Simulation summary

## PtSe₂-supported SnSSe layer (Se-Sn-S bottom to top) under the AbC AbC → AbC BcA sliding transition, atomic planes listed from the bottom, A/B/C for anions, layers strained to share one in-plane unit cell
HSE06-D3(BJ) on r²SCAN+rVV10 geometries results
remark: not checked against measurements
change in the vacuum-to-vacuum electric potential difference, top minus bottom: -92.4 mV
switchable 2D polarisation (half the magnitude of the change in vertical dipole per unit area): 0.409 pC/m

## CdI₂-type PbCl₂ antiparallel bilayer on the sliding pathway from AbC AcB to AbC BaC, stacking sequence read from the bottom up, capital letters denote anions
r²SCAN+rVV10 results
remark: not checked against measurements
change in the vacuum-to-vacuum electric potential difference, top minus bottom: 199.7 mV
switchable 2D polarisation (half the magnitude of the change in vertical dipole per unit area): 0.884 pC/m
layer-layer binding energy: 10.67 meV/Å^2
activation energy for interlayer sliding: 28.38 meV per unit cell
sliding energy barrier per unit area: 1.771 meV/Å^2
theoretical shear strength for interlayer slip: 374 MPa

## a bilayer of HfSSe (S-Hf-Se from the bottom) on HfS2 sliding from AbC AbC to AbC BcA stacking, sites lettered from the bottom, anions in capitals, strained to a common lattice
HSE06-D3(BJ) on r²SCAN+rVV10 geometries results
remark: not checked against measurements
change in the vacuum-to-vacuum electric potential difference, top minus bottom: -4.1 mV
switchable 2D polarisation (half the magnitude of the change in vertical dipole per unit area): 0.018 pC/m

## bilayer of α-In2Se3-type Al2Te3 (fourfold side down) sliding from AbBcA BaAcB to AbBcA CbBaC stacking, stacking sequence read from the bottom up, capital letters denote anions
r²SCAN+rVV10 results
remark: not checked against measurements; rough, as the gap is nearly or fully closed
change in the vacuum-to-vacuum electric potential difference, top minus bottom: 19.4 mV
switchable 2D polarisation (half the magnitude of the change in vertical dipole per unit area): 0.086 pC/m
interlayer binding energy (in AbBcA BaAcB stacking): 15.40 meV/Å²
peak interlayer shear stress (out of AbBcA BaAcB stacking): 260 MPa

## monolayer MgCl₂ sliding on monolayer HfS₂ from the antiparallel AbC AcB to the antiparallel AbC BaC configuration, atomic planes listed from the bottom, A/B/C for anions, layers strained to share one in-plane unit cell
HSE06-D3(BJ) on r²SCAN+rVV10 geometries results
remark: not checked against measurements
change in the vacuum-to-vacuum electric potential difference, top minus bottom: -1.1 mV
switchable 2D polarisation (half the magnitude of the change in vertical dipole per unit area): 0.005 pC/m

## a bilayer of GaSe-type GaInSe2 (Se-Ga-In-Se from the bottom) on SnSe2 sliding from AbC AbbA to AbC BccB stacking, sites lettered from the bottom, anions in capitals, strained to a common lattice
HSE06-D3(BJ) on r²SCAN+rVV10 geometries results
remark: not checked against measurements
change in the vacuum-to-vacuum electric potential difference, top minus bottom: 12.7 mV
switchable 2D polarisation (half the magnitude of the change in vertical dipole per unit area): 0.056 pC/m

## bilayer of MoSiGeN4 (N-Ge-N-Mo-N-Si-N from the bottom) on WSi2N4 sliding from AbBcBbA BaAcAaB to AbBcBbA CbBaBbC stacking, atomic planes listed from the bottom, A/B/C for anions, layers strained to share one in-plane unit cell
HSE06-D3(BJ) on r²SCAN+rVV10 geometries results
remark: not checked against measurements
change in the vacuum-to-vacuum electric potential difference, top minus bottom: -81.3 mV
switchable 2D polarisation (half the magnitude of the change in vertical dipole per unit area): 0.360 pC/m

## monolayer MgBr₂ sliding on monolayer HfSe₂ from the antiparallel AbC AcB to the antiparallel AbC BaC configuration, atomic planes listed from the bottom, A/B/C for anions, layers strained to share one in-plane unit cell
HSE06-D3(BJ) on r²SCAN+rVV10 geometries results
remark: not checked against measurements
change in the vacuum-to-vacuum electric potential difference, top minus bottom: -29.3 mV
switchable 2D polarisation (half the magnitude of the change in vertical dipole per unit area): 0.130 pC/m

## monolayer MgCl₂ sliding on monolayer PtS₂ from the antiparallel AbC AcB to the antiparallel AbC BaC configuration, atomic planes listed from the bottom, A/B/C for anions, layers strained to share one in-plane unit cell
HSE06-D3(BJ) on r²SCAN+rVV10 geometries results
remark: not checked against measurements
change in the vacuum-to-vacuum electric potential difference, top minus bottom: -34.0 mV
switchable 2D polarisation (half the magnitude of the change in vertical dipole per unit area): 0.151 pC/m